Computed values

According to GGA-PBEsol, the band of the O-H stretch of weakly hydrogen-bonded OH bonded to Si (one mode per cell) at the reacting site after the step O-H* + Hf(OiPr)4 → O-Hf(OiPr)3* + iPrOH on α-cristobalite SiO2(101) with 4.9 single silanols per nm² (1.6 nm² cell) (remark: not checked against measurements; another conformer than in r2SCAN+rVV10; the product may have lower forms) has an infrared band strength per cell for out-of-plane polarisation of 8.6 km/mol.